Relaxed structures from a DFT study of SiF4 adsorbed on fluorinated rutile SnO2(110), with 4.7 terminal F and 4.7 bridging F per nm²

They can include metastable forms and reference structures, such as a clean host or a free molecule. Learned potentials proposed many of the starting structures, and made any amorphous part.

A slab (F28O84SiSn48), relaxed in r2SCAN+rVV10 with the first 78 atoms held:
161
Lattice="11.7086 0 0 4.0184 10.9974 0 0 0 31" pbc="T T F"
F 2.622 1.834 5.001
F 5.241 3.667 5.001
F 7.865 5.499 5.001
F 10.487 7.33 5.001
F 13.108 9.16 5.001
F 4.019 10.996 5
F 7.162 0.92 5.77
F 9.783 2.751 5.77
F 12.404 4.586 5.769
F 3.317 6.419 5.77
F 5.939 8.251 5.77
F 8.559 10.085 5.769
Sn 11.705 0.003 6.897
Sn 2.618 1.837 6.897
Sn 5.239 3.67 6.898
Sn 7.86 5.502 6.898
Sn 10.481 7.336 6.897
Sn 13.102 9.168 6.897
O 9.626 0.186 7.003
O 4.697 1.655 7.011
O 12.247 2.019 7.004
O 7.318 3.487 7.01
O 3.159 3.853 7.006
O 9.939 5.321 7.011
O 5.781 5.686 7.006
O 12.559 7.154 7.012
O 8.402 7.519 7.005
O 3.473 8.987 7.01
O 11.023 9.352 7.005
O 6.094 10.82 7.011
Sn 5.851 0.004 7.1
Sn 8.472 1.837 7.101
Sn 11.093 3.67 7.098
Sn 13.714 5.503 7.1
Sn 4.627 7.336 7.1
Sn 7.248 9.169 7.099
O 7.161 0.921 8.353
O 9.782 2.755 8.352
O 12.402 4.587 8.352
O 3.316 6.42 8.352
O 5.937 8.254 8.352
O 8.558 10.087 8.352
O 11.704 0.006 8.982
O 2.617 1.838 8.983
O 5.239 3.671 8.984
O 7.86 5.503 8.984
O 10.481 7.336 8.983
O 13.102 9.17 8.983
Sn 1.308 0.92 10.277
Sn 3.929 2.753 10.277
Sn 6.55 4.586 10.278
Sn 9.171 6.419 10.278
Sn 11.792 8.252 10.277
Sn 14.413 10.085 10.277
O 9.217 0.771 10.363
Sn 7.162 0.921 10.416
O 5.106 1.071 10.364
O 11.839 2.604 10.364
Sn 9.783 2.753 10.415
O 7.727 2.903 10.363
O 2.751 4.437 10.364
Sn 12.404 4.586 10.414
O 10.348 4.736 10.364
O 5.373 6.27 10.362
Sn 3.317 6.42 10.415
O 12.969 6.569 10.362
O 7.994 8.103 10.363
Sn 5.938 8.252 10.415
O 3.882 8.402 10.363
O 10.614 9.936 10.362
Sn 8.559 10.085 10.415
O 6.503 10.235 10.362
O 11.706 0.004 11.594
O 2.618 1.837 11.595
O 5.239 3.671 11.595
O 7.86 5.504 11.595
O 10.482 7.336 11.595
O 13.102 9.169 11.594
O 7.16 0.923 12.453
O 9.782 2.756 12.453
O 12.402 4.588 12.453
O 3.316 6.421 12.453
O 5.937 8.254 12.454
O 8.556 10.087 12.453
Sn 11.704 0.005 13.632
Sn 2.617 1.838 13.632
Sn 5.238 3.671 13.632
Sn 7.86 5.505 13.633
Sn 10.481 7.337 13.633
Sn 13.102 9.17 13.634
O 9.649 0.155 13.68
O 4.673 1.688 13.687
O 12.27 1.987 13.681
O 7.295 3.522 13.686
O 3.183 3.82 13.682
O 9.916 5.354 13.688
O 5.804 5.653 13.683
O 12.537 7.188 13.687
O 8.425 7.486 13.682
O 3.449 9.021 13.687
O 11.046 9.319 13.68
O 6.071 10.853 13.688
Sn 5.85 0.004 13.768
Sn 8.473 1.839 13.769
Sn 11.093 3.671 13.772
Sn 13.714 5.504 13.77
Sn 4.627 7.337 13.771
Sn 7.248 9.169 13.773
O 7.164 0.918 15.06
O 9.784 2.749 15.066
O 12.406 4.583 15.065
O 3.317 6.418 15.064
O 5.941 8.249 15.065
O 8.563 10.082 15.066
O 11.699 0.013 15.695
O 2.614 1.844 15.695
O 5.236 3.675 15.694
O 7.856 5.509 15.695
O 10.476 7.345 15.695
O 13.095 9.179 15.696
Sn 1.306 0.923 16.948
Sn 3.926 2.758 16.947
Sn 6.547 4.59 16.947
Sn 9.169 6.421 16.948
O 5.082 1.107 17.03
O 7.701 2.938 17.03
O 2.773 4.408 17.047
O 10.323 4.77 17.033
O 5.393 6.239 17.047
O 12.942 6.601 17.03
Sn 11.789 8.253 16.952
O 3.861 8.438 17.029
Sn 14.414 10.089 16.951
O 6.479 10.27 17.033
O 9.232 0.738 17.059
Sn 7.157 0.928 17.14
O 11.858 2.572 17.05
Sn 3.313 6.425 17.149
O 8.017 8.074 17.05
O 10.64 9.911 17.059
Sn 9.781 2.756 17.154
Sn 12.402 4.588 17.151
Sn 5.937 8.255 17.151
Sn 8.558 10.088 17.154
F 0.002 0.004 18.276
F 2.619 1.837 18.276
F 5.24 3.669 18.276
F 7.86 5.502 18.276
F 10.48 7.33 18.276
F 13.133 9.127 18.264
F 7.121 0.978 19.046
F 12.397 4.595 19.048
F 3.303 6.439 19.047
F 5.932 8.262 19.048
F 9.758 2.781 19.05
F 8.541 10.119 19.051
F 11.319 9.474 20.247
F 13.416 10.943 20.26
Si 12.221 10.411 21.122
F 7.382 0.579 21.741
F 12.816 9.549 22.278

A slab (F28O84SiSn48), relaxed in r2SCAN+rVV10 with the first 78 atoms held:
161
Lattice="11.7086 0 0 4.0184 10.9974 0 0 0 31" pbc="T T F"
F 2.622 1.834 5.001
F 5.241 3.667 5.001
F 7.865 5.499 5.001
F 10.487 7.33 5.001
F 13.108 9.16 5.001
F 4.019 10.996 5
F 7.162 0.92 5.77
F 9.783 2.751 5.77
F 12.404 4.586 5.769
F 3.317 6.419 5.77
F 5.939 8.251 5.77
F 8.559 10.085 5.769
Sn 11.705 0.003 6.897
Sn 2.618 1.837 6.897
Sn 5.239 3.67 6.898
Sn 7.86 5.502 6.898
Sn 10.481 7.336 6.897
Sn 13.102 9.168 6.897
O 9.626 0.186 7.003
O 4.697 1.655 7.011
O 12.247 2.019 7.004
O 7.318 3.487 7.01
O 3.159 3.853 7.006
O 9.939 5.321 7.011
O 5.781 5.686 7.006
O 12.559 7.154 7.012
O 8.402 7.519 7.005
O 3.473 8.987 7.01
O 11.023 9.352 7.005
O 6.094 10.82 7.011
Sn 5.851 0.004 7.1
Sn 8.472 1.837 7.101
Sn 11.093 3.67 7.098
Sn 13.714 5.503 7.1
Sn 4.627 7.336 7.1
Sn 7.248 9.169 7.099
O 7.161 0.921 8.353
O 9.782 2.755 8.352
O 12.402 4.587 8.352
O 3.316 6.42 8.352
O 5.937 8.254 8.352
O 8.558 10.087 8.352
O 11.704 0.006 8.982
O 2.617 1.838 8.983
O 5.239 3.671 8.984
O 7.86 5.503 8.984
O 10.481 7.336 8.983
O 13.102 9.17 8.983
Sn 1.308 0.92 10.277
Sn 3.929 2.753 10.277
Sn 6.55 4.586 10.278
Sn 9.171 6.419 10.278
Sn 11.792 8.252 10.277
Sn 14.413 10.085 10.277
O 9.217 0.771 10.363
Sn 7.162 0.921 10.416
O 5.106 1.071 10.364
O 11.839 2.604 10.364
Sn 9.783 2.753 10.415
O 7.727 2.903 10.363
O 2.751 4.437 10.364
Sn 12.404 4.586 10.414
O 10.348 4.736 10.364
O 5.373 6.27 10.362
Sn 3.317 6.42 10.415
O 12.969 6.569 10.362
O 7.994 8.103 10.363
Sn 5.938 8.252 10.415
O 3.882 8.402 10.363
O 10.614 9.936 10.362
Sn 8.559 10.085 10.415
O 6.503 10.235 10.362
O 11.706 0.004 11.594
O 2.618 1.837 11.595
O 5.239 3.671 11.595
O 7.86 5.504 11.595
O 10.482 7.336 11.595
O 13.102 9.169 11.594
O 7.164 0.918 12.453
O 9.785 2.752 12.453
O 12.405 4.585 12.453
O 3.318 6.418 12.453
O 5.939 8.25 12.453
O 8.559 10.082 12.453
Sn 11.707 0.002 13.63
Sn 2.62 1.836 13.635
Sn 5.239 3.667 13.635
Sn 7.862 5.501 13.631
Sn 10.483 7.334 13.632
Sn 13.104 9.167 13.632
O 9.65 0.152 13.685
O 4.676 1.685 13.678
O 12.273 1.985 13.69
O 7.295 3.519 13.683
O 3.184 3.818 13.684
O 9.918 5.352 13.682
O 5.805 5.65 13.69
O 12.539 7.185 13.682
O 8.427 7.484 13.686
O 3.451 9.018 13.681
O 11.048 9.317 13.685
O 6.073 10.851 13.684
Sn 5.851 0.002 13.767
Sn 8.474 1.836 13.768
Sn 11.095 3.669 13.772
Sn 13.715 5.501 13.77
Sn 4.628 7.334 13.771
Sn 7.249 9.167 13.771
O 7.161 0.921 15.06
O 9.781 2.754 15.064
O 12.405 4.587 15.066
O 3.316 6.418 15.065
O 5.936 8.255 15.064
O 8.56 10.086 15.065
O 2.632 1.832 15.699
O 5.24 3.654 15.7
O 7.869 5.494 15.692
O 10.486 7.33 15.695
O 13.107 9.163 15.694
O 4.019 10.993 15.692
Sn 1.309 0.917 16.939
Sn 6.553 4.584 16.939
Sn 9.174 6.415 16.948
Sn 11.797 8.246 16.947
Sn 14.416 10.08 16.947
O 9.242 0.733 17.033
O 11.861 2.567 17.029
Sn 3.934 2.745 16.973
O 7.704 2.928 17.048
O 2.779 4.397 17.044
O 10.328 4.764 17.047
O 5.399 6.236 17.03
O 12.95 6.596 17.047
O 8.018 8.063 17.028
O 3.861 8.431 17.046
O 10.644 9.9 17.034
O 6.486 10.264 17.05
Sn 7.167 0.914 17.138
O 5.089 1.094 17.056
Sn 9.785 2.749 17.151
Sn 12.408 4.579 17.152
Sn 3.321 6.413 17.151
Sn 5.94 8.249 17.15
Sn 8.563 10.076 17.151
F 11.707 0.003 18.272
F 2.594 1.837 18.275
F 5.248 3.694 18.277
F 7.861 5.499 18.273
F 10.483 7.335 18.276
F 13.103 9.168 18.277
F 7.194 0.892 19.043
F 9.789 2.734 19.048
F 12.408 4.572 19.049
F 3.329 6.41 19.048
F 5.947 8.241 19.048
F 8.588 10.02 19.049
F 4.675 1.689 20.04
Si 5.583 1.492 21.305
F 6.748 2.528 21.262
F 6.115 0.035 21.408
F 4.699 1.79 22.557

A slab (F28O84SiSn48), relaxed in r2SCAN+rVV10 with the first 78 atoms held:
161
Lattice="11.7086 0 0 4.0184 10.9974 0 0 0 31" pbc="T T F"
F 2.622 1.834 5.001
F 5.241 3.667 5.001
F 7.865 5.499 5.001
F 10.487 7.33 5.001
F 13.108 9.16 5.001
F 4.019 10.996 5
F 7.162 0.92 5.77
F 9.783 2.751 5.77
F 12.404 4.586 5.769
F 3.317 6.419 5.77
F 5.939 8.251 5.77
F 8.559 10.085 5.769
Sn 11.705 0.003 6.897
Sn 2.618 1.837 6.897
Sn 5.239 3.67 6.898
Sn 7.86 5.502 6.898
Sn 10.481 7.336 6.897
Sn 13.102 9.168 6.897
O 9.626 0.186 7.003
O 4.697 1.655 7.011
O 12.247 2.019 7.004
O 7.318 3.487 7.01
O 3.159 3.853 7.006
O 9.939 5.321 7.011
O 5.781 5.686 7.006
O 12.559 7.154 7.012
O 8.402 7.519 7.005
O 3.473 8.987 7.01
O 11.023 9.352 7.005
O 6.094 10.82 7.011
Sn 5.851 0.004 7.1
Sn 8.472 1.837 7.101
Sn 11.093 3.67 7.098
Sn 13.714 5.503 7.1
Sn 4.627 7.336 7.1
Sn 7.248 9.169 7.099
O 7.161 0.921 8.353
O 9.782 2.755 8.352
O 12.402 4.587 8.352
O 3.316 6.42 8.352
O 5.937 8.254 8.352
O 8.558 10.087 8.352
O 11.704 0.006 8.982
O 2.617 1.838 8.983
O 5.239 3.671 8.984
O 7.86 5.503 8.984
O 10.481 7.336 8.983
O 13.102 9.17 8.983
Sn 1.308 0.92 10.277
Sn 3.929 2.753 10.277
Sn 6.55 4.586 10.278
Sn 9.171 6.419 10.278
Sn 11.792 8.252 10.277
Sn 14.413 10.085 10.277
O 9.217 0.771 10.363
Sn 7.162 0.921 10.416
O 5.106 1.071 10.364
O 11.839 2.604 10.364
Sn 9.783 2.753 10.415
O 7.727 2.903 10.363
O 2.751 4.437 10.364
Sn 12.404 4.586 10.414
O 10.348 4.736 10.364
O 5.373 6.27 10.362
Sn 3.317 6.42 10.415
O 12.969 6.569 10.362
O 7.994 8.103 10.363
Sn 5.938 8.252 10.415
O 3.882 8.402 10.363
O 10.614 9.936 10.362
Sn 8.559 10.085 10.415
O 6.503 10.235 10.362
O 11.706 0.004 11.594
O 2.618 1.837 11.595
O 5.239 3.671 11.595
O 7.86 5.504 11.595
O 10.482 7.336 11.595
O 13.102 9.169 11.594
O 7.161 0.924 12.454
O 9.781 2.755 12.454
O 12.403 4.588 12.453
O 3.316 6.422 12.453
O 5.935 8.254 12.453
O 8.557 10.088 12.452
Sn 11.704 0.005 13.632
Sn 2.617 1.838 13.632
Sn 5.238 3.672 13.632
Sn 7.86 5.504 13.633
Sn 10.481 7.337 13.634
Sn 13.102 9.17 13.632
O 9.649 0.154 13.681
O 4.674 1.689 13.686
O 12.27 1.987 13.682
O 7.295 3.522 13.688
O 3.183 3.82 13.682
O 9.915 5.354 13.687
O 5.804 5.653 13.682
O 12.537 7.188 13.687
O 8.425 7.487 13.681
O 3.449 9.02 13.688
O 11.046 9.32 13.68
O 6.07 10.853 13.686
Sn 5.851 0.006 13.768
Sn 8.472 1.838 13.773
Sn 11.093 3.671 13.77
Sn 13.714 5.504 13.77
Sn 4.627 7.337 13.773
Sn 7.247 9.169 13.768
O 7.163 0.916 15.066
O 9.785 2.75 15.064
O 12.405 4.585 15.064
O 3.319 6.416 15.065
O 5.942 8.249 15.066
O 8.561 10.083 15.06
O 11.701 0.01 15.694
O 2.615 1.842 15.694
O 5.235 3.677 15.695
O 7.854 5.512 15.695
O 10.475 7.346 15.696
O 13.095 9.177 15.695
Sn 1.305 0.925 16.947
Sn 3.925 2.758 16.946
Sn 6.548 4.588 16.948
Sn 9.168 6.42 16.95
Sn 14.412 10.087 16.946
O 9.237 0.74 17.049
O 5.08 1.105 17.029
O 11.861 2.575 17.047
O 7.702 2.938 17.033
O 2.771 4.407 17.047
O 10.321 4.768 17.029
O 12.949 6.605 17.03
Sn 11.792 8.256 16.953
O 3.858 8.437 17.032
O 6.479 10.271 17.031
Sn 12.4 4.592 17.149
O 5.396 6.241 17.05
O 8.02 8.078 17.06
O 10.63 9.903 17.058
Sn 8.554 10.092 17.139
Sn 7.159 0.923 17.154
Sn 9.781 2.756 17.151
Sn 3.315 6.423 17.151
Sn 5.937 8.255 17.154
F 11.707 0.005 18.276
F 2.619 1.836 18.276
F 5.238 3.669 18.276
F 7.859 5.498 18.276
F 10.509 7.293 18.264
F 13.11 9.169 18.276
F 9.775 2.761 19.048
F 12.39 4.606 19.046
F 3.311 6.43 19.048
F 8.521 10.144 19.046
F 7.137 0.948 19.05
F 5.922 8.285 19.05
F 10.813 9.12 20.237
F 8.711 7.657 20.266
Si 9.626 8.601 21.12
F 8.818 9.776 21.738
F 10.235 7.749 22.276
